DFT results

| Compound | Symmetry | Case | Theory | Formation enthalpy [eV per atom] | lab value |
|---|---|---|---|---|---|
| Mg(ClO2)2 | P-1 | - | r2SCAN+rVV10 | -0.8 | - |
| Rb2Ag2SeS | Amm2 | - | r2SCAN+rVV10 | -0.8 | - |
| triclinic BF$_{4}$NO$_{2}$ | P1 | - | optB86b-vdW | -1.8 | - |
| orthorhombic B$_{4}$MgMn | Pbam | - | r2SCAN | -0.3 | - |
| RbTlSb2Te4 | R-3m | - | r2SCAN+rVV10 | -0.4 | - |
| Pd2AuTl3 | Cmmm | - | r2SCAN+rVV10 | -0.1 | - |
| Li2PtIn | F-43m | - | r2SCAN | -0.6 | - |
| NaLaSnSe4 | P21 | - | r2SCAN | -1.3 | - |
| trigonal BaK$_{2}$O$_{2}$ | P-3m1 | - | r2SCAN | -1.8 | - |
| InCl | Fm-3m | - | optB86b-vdW | -0.9 | InCl (P213): formation enthalpy = -186.2 kJ/mol, or -0.9649 eV/atom (298.15 K) |
| monoclinic Cs$_{2}$GeSTe$_{2}$ | C2/m | - | r2SCAN+rVV10 | -0.9 | - |
| cubic InRhRuTi | F-43m | - | r2SCAN | -0.7 | - |
| hexagonal CsHSrTe | P-6m2 | - | r2SCAN | -1.1 | - |
| Sr2PtZnGe2 | P-6m2 | - | r2SCAN+rVV10 | -0.8 | - |
| Rb2NaTa3O9 | Amm2 | no spin | r2SCAN | -2.8 | - |
| Rb5Ag3Cr4O16 | P-3m1 | - | r2SCAN+rVV10 | -1.8 | - |
| trigonal BCuN$_{2}$Na$_{2}$ | P-3m1 | - | HSE06 | -0.4 | - |
| tetragonal LuPb$_{2}$ | I4/mmm | - | r2SCAN+rVV10 | -0.2 | - |
| tetragonal CLi$_{4}$N$_{2}$S | P4/mmm | - | r2SCAN+rVV10 | -1.0 | - |
| monoclinic ClF$_{6}$I$_{2}$Ta | C2/c | - | r2SCAN | -2.3 | - |
| tetragonal LuMn$_{2}$Si$_{2}$ | I4/mmm | - | r2SCAN | -0.6 | - |
| cubic AlCoFeSi | F-43m | - | r2SCAN | -0.4 | - |
| orthorhombic GeTeTh | Imm2 | - | r2SCAN+rVV10 | -1.2 | - |
| monoclinic SSe$_{3}$SiSr$_{2}$ | P2$_{1}$ | - | r2SCAN | -1.7 | - |